[r2SCAN+rVV10] Cc Cu2SiSe3(010) on Fm-3m KCl(110): work of separation = 0.34 J/m², shortest distance across = 2.14 Å, interface dipole = 1.38 eV
[r2SCAN+rVV10] Fm-3m NbN(100) on P3121 Te(10-10) (remark: this method failed a lab check: work of separation): work of separation = 1.52 J/m²